Simulation summary

monoclinic CaMnIrO4 (P2/m)
functional: r2SCAN
crystallographic density D_x: 6.788 g/cm3
nearest-neighbor distance averaged over all atoms: 2.045 angstrom
unit cell dimension a: 5.145 angstrom
b-axis length: 3.190 angstrom
length of lattice vector c: 5.459 angstrom
lattice angle β of the conventional cell: 106.5 °

trigonal CsMnInCl6 (P312)
functional: HSE06
atomic volume: 33 Å3/atom